Calculated properties

Sc on Ni's site in Ni [Fm-3m] was studied in PBEsol (remark: the same calculation in RPBE missed its lab check), where its isotropic principal value of the elastic dipole (positive if it expands the crystal) equals 9.9 eV.
Na<sub>In</sub> in InP (indium phosphide) (most stable configuration of each charge state) was studied in r2SCAN, where its isotropic principal value of the elastic dipole (positive if it expands the crystal) (charge -2, Fermi level at the valence band top) equals 2.8 eV.
F<sub>i</sub> in Cu (copper) (at the energy minimum of the migration path) was studied in r2SCAN (remark: the same calculation in PBEsol missed its lab check), where its isotropic principal value of the elastic dipole (positive if it expands the crystal) equals 16.5 eV.
Within DD-r2SCAN, Co<sub>Si</sub> in Si (silicon) (most stable configuration of each charge state) is found to have an isotropic principal value of the elastic dipole (positive if it expands the crystal) (charge -2, Fermi level at the valence band top) of -1.5 eV.
Within DD-r2SCAN, B<sub>Ge</sub> in zinc-blende GeSi (ordered alloy, lowest-energy configuration for each charge state) (remark: not checked against measurements) is found to have an isotropic principal value of the elastic dipole (positive if it expands the crystal) (charge -1, Fermi level at the valence band top) of -11.7 eV.
Within DD-r2SCAN, Ge<sub>Al</sub> in AlAs (aluminum arsenide) (most stable configuration of each charge state) (remark: not checked against measurements) is found to have an isotropic principal value of the elastic dipole (positive if it expands the crystal) (charge +1, Fermi level at the valence band top) of -0.1 eV.
W on Al's site in Al [Fm-3m] was studied in PBEsol (remark: this method missed its lab check), where its isotropic principal value of the elastic dipole (positive if it expands the crystal) equals -2.6 eV.
Si<sub>Ga</sub> in GaAs (gallium arsenide) (most stable configuration of each charge state) was studied in r2SCAN, where its isotropic principal value of the elastic dipole (positive if it expands the crystal) (charge +1, Fermi level at the valence band top) equals -0.8 eV.
Within r2SCAN, H<sub>i</sub> in Au (gold) (at the energy minimum of the migration path) (remark: the same calculation in PBEsol missed its lab check) is found to have an isotropic principal value of the elastic dipole (positive if it expands the crystal) of 4.5 eV.
Mg<sub>Ni</sub> in fluorite-type nickel disilicide was studied in r2SCAN (remark: not checked against measurements), where its isotropic principal value of the elastic dipole (positive if it expands the crystal) equals 18.2 eV.
Within DD-r2SCAN, Ga<sub>Si</sub> in β-silicon carbide (most stable configuration of each charge state) (remark: not checked against measurements) is found to have an isotropic principal value of the elastic dipole (positive if it expands the crystal) (charge -1, Fermi level at the valence band top) of 6.6 eV.
F<sub>i</sub> in TiN (titanium nitride) (at the energy minimum of the migration path) was studied in r2SCAN (remark: not checked against measurements), where its isotropic principal value of the elastic dipole (positive if it expands the crystal) equals 23.2 eV.
Zn<sub>Co</sub> in CaF2-type cobalt disilicide was studied in PBEsol (remark: not checked against measurements), where its isotropic principal value of the elastic dipole (positive if it expands the crystal) equals 8.5 eV.
Within RPBE, Nb<sub>Pt</sub> in Pt (platinum) (remark: the same calculation in PBEsol missed its lab check) is found to have an isotropic principal value of the elastic dipole (positive if it expands the crystal) of 1.9 eV.
Within PBEsol, W<sub>Ir</sub> in Ir (iridium) (remark: this method missed its lab check) is found to have an isotropic principal value of the elastic dipole (positive if it expands the crystal) of 3.2 eV.
Tc on Mg's site in MgO [Fm-3m] (in its lowest form at each charge) was studied in DD-r2SCAN (remark: the supercell may bias an open shell's anisotropy; not checked against measurements), where its isotropic principal value of the elastic dipole (positive if it expands the crystal) (charge +2, Fermi level at the valence band top) equals 5.8 eV.
Within PBEsol, Nb<sub>Ta</sub> in alpha-tantalum (remark: this method missed its lab check) is found to have an isotropic principal value of the elastic dipole (positive if it expands the crystal) of -0.2 eV.
Sn on W's site in W [Im-3m] was studied in RPBE (remark: the same calculation in PBEsol missed its lab check), where its isotropic principal value of the elastic dipole (positive if it expands the crystal) equals 7.3 eV.
Within HSE06, Hf<sub>Ge</sub> in Ge (germanium) (most stable configuration of each charge state) is found to have an isotropic principal value of the elastic dipole (positive if it expands the crystal) (charge 0) of 6.8 eV.
Within r2SCAN, Va<sub>Cu</sub> in cuprite (cuprous oxide) (most stable configuration of each charge state) (remark: not checked against measurements) is found to have an isotropic principal value of the elastic dipole (positive if it expands the crystal) (charge -1, Fermi level at the valence band top) of -8.5 eV.
Mo on Al's site in B2 RuAl [Pm-3m] was studied in PBEsol (remark: not checked against measurements), where its isotropic principal value of the elastic dipole (positive if it expands the crystal) equals 3.8 eV.
Within r2SCAN, Be<sub>i</sub> in diamond (carbon) (at the energy minimum of the migration path) (remark: this method missed its lab check) is found to have an isotropic principal value of the elastic dipole (positive if it expands the crystal) (charge +2, Fermi level at the valence band top) of 17.9 eV.
Within PBEsol, Si<sub>Ti</sub> in rock-salt titanium carbide (remark: not checked against measurements) is found to have an isotropic principal value of the elastic dipole (positive if it expands the crystal) of -4.6 eV.
Within PBEsol, Sc<sub>Rh</sub> in Rh (rhodium) (remark: this method missed its lab check) is found to have an isotropic principal value of the elastic dipole (positive if it expands the crystal) of 7.1 eV.